First-principles data

We ran r2SCAN + Kubo-Greenwood on PBEsol geometries on randomly distributed C_Si substitutional defects in nickel monosilicide [Pnma, #62] (12.0 defects per 100 lattice sites, i.e. 24% of the Si sublattice, static lattice, directionally averaged) (remark: not checked against measurements; many defects may have changed form on relaxing; not fully relaxed) and found that its ρ_res is 116 μΩ-cm and its ρ_res/c (c = defect concentration) is 9.7 μΩ cm per % of sites. When one Rh atom on a free-standing h-BN sheet, one layer thick, with a 21.8° grain boundary built from 5-7 dislocation cores with B-B bonds (binding site reached from above, in-plane periodic sheet, 96 atoms per cell excluding the adatom) is calculated with r2SCAN+rVV10 (remark: the cell has a second, opposite boundary), the HOMO energy relative to the vacuum level on the atom's side is -4.82 eV and the lowest unoccupied eigenvalue aligned to the electrostatic vacuum potential on the atom's side is -3.16 eV.